Computed values

Formula; System; Method; Remark; Potential energy V (zero for the slab at rest with the projectile far away) [eV]
amorphous SiO2 with 4.1 Si-CH3 per nm²; one impact of a neutral 25 eV Xe atom, incident along the normal, aimed at a point 0.1 Å from the highest Si atom, on a line that passes 1.28 Å from H 1.7 Å above the top and 1.40 Å from C 0.8 Å above the top, slab at 0 K, at the moment of the greatest force on the projectile; r2SCAN+rVV10 on r2SCAN geometries; "not checked against measurements; one trajectory, not a mean; a learned potential made the glass"; 10.12